Within SevenNet-l3i5 (machine-learned potential), PuZn2 (space group P6/mmm) (remark: doubtful: it relaxed to a cell whose proportions differ from the given one's by over 8%) is found to have an E_f of -0.26 eV per atom. Within HSE06, Au4AgSb (space group Cmmm) is found to have an E_f of 0.03 eV per atom. LaYNi4Si4 (space group Cmmm) was studied in PET-OMat-S (machine-learned potential), where its E_f equals -0.81 eV per atom. monoclinic KTaI6 (space group C2/m) was studied in rev-vdW-DF2, where its E_f equals -0.99 eV per atom. tetragonal Sr2PtIn3Ga4 (space group P-4m2) was studied in r2SCAN+SOC, where its E_f equals -0.49 eV per atom. V3Ru4Zn (space group R-3m) was studied in PET-OMat-S (machine-learned potential), where its E_f equals -0.29 eV per atom. Within BEEF-vdW, rhombohedral MgCu4P2 (space group R-3m) (remark: doubtful: it includes the strain energy of another functional's geometry) is found to have an E_f of -0.14 eV per atom. orthorhombic TlAlO2 (space group Ima2) was studied in r2SCAN, where its E_f equals -2.38 eV per atom. monoclinic SrBiO3 (space group C2/m) was studied in LDA, where its E_f equals -2.13 eV per atom. Within PET-OMAD-S (machine-learned potential), Pd5Au (space group P4/mmm) is found to have an E_f of -0.02 eV per atom. Within AM05, tetragonal V2MoGe2 (space group P4/mbm) is found to have an E_f of -0.22 eV per atom. tetragonal HfNiSiAs (space group P4/nmm) was studied in LDA, where its E_f equals -0.74 eV per atom.